First-principles data

At the r²SCAN level, a tetragonal Na₄SnO₄(110) slab in P4̄2₁c shows an E_vac − E_VBM of 4.46 eV.
According to r2SCAN+U+rVV10, monoclinic Ca₂Cu₅O₇ in P2/m has a cell volume per atom of 11.8 Å³ per atom.
According to r2SCAN+rVV10, orthorhombic K₂SrCdSb₂ in Pmc2₁ has a magnetic moment per atom of 0.00 μB per atom.
At the r²SCAN level, trigonal Hf₂Nb₂Mn₆GaAl in P3̄m1 shows a calculated energy band gap of 0.00 eV.
At the PBEsol+DMFT at 600 K with a fixed double counting, paramagnetic level, tetragonal Ni₃Pd₄Cu in P4mm (double counting: fixed, bands: pbesol, kelvin: 600) shows a paramagnetic DMFT band gap of 0.0 eV, a m*/m_DFT from DMFT of 2.06, a Sommerfeld coefficient γ per formula unit from DMFT of 93.3 mJ/(mol K²), a maximum persistent local moment μ_loc (one Cartesian component, paramagnetic DMFT) of 0.63 μB and a maximum root-mean-square z component of the instantaneous local moment in DMFT of 1.07 μB.
According to r2SCAN+U, CrOsO4 in P2/c has an E(lowest non-FM order) − E(FM) of -55.4 meV per magnetic atom.
At the r²SCAN level, Ag2IrGa in P4mm shows a density of 12.59 g/cc, a decomposition energy (negative if stable) of 117 meV/atom, a cohesive energy of the solid of 4.03 eV atom⁻¹ and a DOS at the Fermi level of 0.33 per eV per atom.
At the r2SCAN+U+rVV10 level, FeNbO2F4 in P21 shows a magnetic moment per atom of 0.00 μB per atom.
According to r2SCAN+rVV10, Mg2WSe4 in Pmc21 has a magnetic moment per atom of 0.00 μB per atom.
According to r²SCAN, rhombohedral Mn₂AlC in R3̄m has a lowest zone-center optical phonon frequency of 166 1/cm and a maximum zone-center phonon frequency without the nonanalytic correction of 629 1/cm.
At the r2SCAN+rVV10 level, LiO3 in P42nm shows a magnetic moment per atom of 0.00 μB per atom.
According to r2SCAN+rVV10, triclinic InSnBSe₅ in P1̄ has a density of 5.30 g/cc, a decomposition energy (negative if stable) of 37 meV/atom and a cohesive energy of the solid of 3.64 eV atom⁻¹.
According to r²SCAN, U3N5 in P21/c has a formation energy from the elements of -1.66 eV atom⁻¹.
At the r2SCAN+U level, tetragonal LiMoO₂ in I4₁/amd shows a cell volume per atom of 9.9 Å³ per atom.
According to r²SCAN, monoclinic ZnGa₂O₂ in P2₁/c has a cell volume per atom of 14.4 Å³ per atom.
At the r2SCAN+rVV10 level, WNi3P4 in P21/c shows a cell volume per atom of 12.8 Å³ per atom.